Calculated properties

[r²SCAN] Hg₇STe₆ in I4̄m2, #119, vanadium-for-Hg substitution (site 4 of 4), site fraction 1/14 (remark: doubtful: the moment doesn't fit the electron count, so bands are partly filled on this k-mesh): computed energy gap between occupied and unoccupied states = 0.000 eV
[GGA-PBEsol] iron orthovanadate in Imma, #74, F-for-O substitution (next to 1 V), site fraction 1/16: computed energy gap between occupied and unoccupied states = 0.000 eV